Simulation summary

Task: estimate the SevenNet-l3i5 (machine-learned potential) result for β-lithium aluminide [No. 227] (+0.75% biaxial strain in the (001) plane).
Answer: E_strained − E_unstrained 0.308 meV/atom and average in-plane stress (tensile positive) 0.412 GPa

Q: What does GGA-PBE give for an ultrathin sheet of zirconium disulfide (+1.5% biaxial strain in its plane)?
A: The E_strained − E_unstrained is 5.225 meV/atom and the avg. in-plane σ2D (tension > 0) is 1.665 N/m.

Task: estimate the LDA result for ordered PbSe0.2Te0.8 [No. 166] (-4.5% uniaxial strain along [11-20], other dimensions held).
Answer: E_strained − E_unstrained 19.75 meV/atom and uniaxial stress (+ tensile, − compressive) -4.734 GPa

Task: estimate the GGA-PBEsol result for chalcopyrite lithium indium telluride [No. 122] (+4.5% biaxial strain in the (001) plane, other dimensions held).
Answer: E_strained − E_unstrained 19.29 meV/atom and average in-plane stress (tensile positive) 1.844 GPa